Computed values

Compound	System	Method	net Hirshfeld charge on the Y atom [e]	net charge on each ethyl moiety from Hirshfeld population analysis [e]	Total Hirshfeld charge of the coordinated NH2 group [e]
gaseous YEt2(NH2)	name: amidodiethylyttrium	ωB97X-D3(BJ)	0.74	-0.22	-0.29